Calculated properties

| formula | case | theory | remark | result |
|---|---|---|---|---|
| amorphous InGaZnO4 quenched at 270 K/ps | O atom (bonded to 1 In and 2 Ga; 3.31 Å from the defect) at interstitial H (charge -1; as a hydroxyl; nearest metals Ga at 2.3 Å, Ga at 2.6 Å, In at 2.9 Å, Ga at 2.9 Å and Zn at 3.0 Å) | DFT (r2SCAN) | such values missed their lab check; a learned potential made the glass; metals trap two of the electrons, and in HSE06 such forms are almost never as stable as charge +1; includes a lasting rearrangement of the glass | ¹⁷O quadrupolar coupling constant C_Q 5.74 MHz; electric-field-gradient (EFG) asymmetry η 0.26 |
| amorphous In-Ga-Zn oxide (In:Ga:Zn = 4:1:1) | O atom (bonded to 1 In, 1 Ga and 1 Zn at 1.85 to 2.15 Å), defect-free, quenched sample 2 | DFT (r2SCAN) | such values missed their lab check; a learned potential made the glass | ¹⁷O quadrupolar coupling constant C_Q 4.69 MHz; electric-field-gradient (EFG) asymmetry η 0.84 |
| a-InGaZnO (In:Ga:Zn = 1:3:2) | O atom (bonded to 3 Ga at 1.84 to 1.90 Å), quenched sample no. 5, free of defects | HSE06 on r²SCAN geometries | such values missed their lab check; a learned potential made the glass | ¹⁷O quadrupolar coupling constant C_Q 5.72 MHz |
| non-crystalline In-Ga oxide of metal composition In:Ga = 3:1 | O atom (bonded to 2 In and 1 Ga; 2.42 Å from the defect) at interstitial H (charge -1; as a hydroxyl; nearest metals Ga at 2.5 Å, In at 2.6 Å, In at 2.9 Å, Ga at 3.0 Å and In at 3.1 Å) | HSE06 on r²SCAN geometries | such values missed their lab check; a learned potential made the glass; metals trap two of the electrons, and in HSE06 such forms are almost never as stable as charge +1 | ¹⁷O quadrupolar coupling constant C_Q 4.72 MHz |
| a-InGaZnO (In:Ga:Zn = 1:2:1) | O atom (bonded to 3 In and 1 Ga at 1.89 to 2.47 Å), quenched sample no. 4, free of defects | DFT (r2SCAN) | such values missed their lab check; a learned potential made the glass; the sign means little, as η is near 1 | ¹⁷O quadrupolar coupling constant C_Q 2.93 MHz; electric-field-gradient (EFG) asymmetry η 0.98 |
| non-crystalline In-Zn oxide of metal composition In:Zn = 1:1 | O atom (bonded to 3 In and 1 Zn at 1.92 to 2.26 Å), quenched sample no. 4, free of defects | HSE06 on r²SCAN geometries | such values missed their lab check; a learned potential made the glass; the sign means little, as η is near 1 | ¹⁷O quadrupolar coupling constant C_Q -1.87 MHz |
| a-InGaZnO (In:Ga:Zn = 2:2:1) | O atom (bonded to 2 In and 2 Zn; 3.44 Å from the defect) at interstitial H (charge +1; as a hydroxyl; nearest metals In at 2.5 Å, In at 2.7 Å, In at 2.7 Å, In at 2.7 Å and Zn at 2.7 Å) | HSE06 on r²SCAN geometries | such values missed their lab check; a learned potential made the glass; includes a lasting rearrangement of the glass; the sign means little, as η is near 1 | ¹⁷O quadrupolar coupling constant C_Q -2.10 MHz |
| a-InGaZnO (In:Ga:Zn = 1:1:2) | O atom (neighbours Ga at 1.88 Å (which has 4 O), Zn at 1.96 Å (4 O), In at 2.16 Å (4 O), Zn at 2.28 Å (4 O); 2.61 Å from the defect) at an O vacancy holding one H (charge +1; as H on metal; the missing O was bonded to 1 In, 1 Ga and 1 Zn; nearest metals Ga at 1.6 Å, In at 2.1 Å, Zn at 2.4 Å, Zn at 3.2 Å and Zn at 3.3 Å) | DFT (r2SCAN) | such values missed their lab check; a learned potential made the glass | ¹⁷O quadrupolar coupling constant C_Q -3.02 MHz; electric-field-gradient (EFG) asymmetry η 0.74 |
| a-InGaZnO (In:Ga:Zn = 2:1:3) | O atom (bonded to 1 In, 1 Ga and 1 Zn at 1.86 to 2.17 Å), quenched sample no. 1, free of defects | LAK on r²SCAN geometries | such values missed their lab check; a learned potential made the glass | ¹⁷O quadrupolar coupling constant C_Q 2.71 MHz |
| non-crystalline In-Ga oxide of metal composition In:Ga = 1:2 | O atom (bonded to 2 In and 2 Ga; 3.31 Å from the defect) at interstitial H (charge +1; as a hydroxyl; nearest metals Ga at 2.4 Å, In at 2.5 Å, Ga at 2.6 Å, In at 2.7 Å and Ga at 2.8 Å) | DFT (r2SCAN) | such values missed their lab check; a learned potential made the glass | ¹⁷O quadrupolar coupling constant C_Q -1.15 MHz; electric-field-gradient (EFG) asymmetry η 0.13 |
| a-InGaZnO (In:Ga:Zn = 3:2:1) | O atom (bonded to 1 In, 2 Ga and 1 Zn; to 1 In, 1 Ga and 1 Zn without the defect; 2.60 Å from the defect) at interstitial H (charge -1; as H on metal; nearest metals Ga at 1.6 Å, In at 2.5 Å, In at 2.7 Å, Ga at 3.2 Å and Ga at 3.3 Å) | DFT (r2SCAN) | such values missed their lab check; a learned potential made the glass; usually not the lowest form at this charge; includes a lasting rearrangement of the glass | ¹⁷O quadrupolar coupling constant C_Q 2.72 MHz; electric-field-gradient (EFG) asymmetry η 0.33 |
| a-InGaZnO (In:Ga:Zn = 1:3:6) | O atom (bonded to 1 Ga and 3 Zn; 3.02 Å from the defect) at an O vacancy holding one H (charge -1; as H on metal; the missing O was bonded to 1 In and 2 Zn; nearest metals Zn at 1.8 Å, In at 2.1 Å, Zn at 2.8 Å, Zn at 2.8 Å and Zn at 3.0 Å) | HSE06 on r²SCAN geometries | such values missed their lab check; a learned potential made the glass; it may ionize in a larger cell; metals trap two of the electrons, and in HSE06 such forms are almost never as stable as charge +1 | ¹⁷O quadrupolar coupling constant C_Q 0.84 MHz |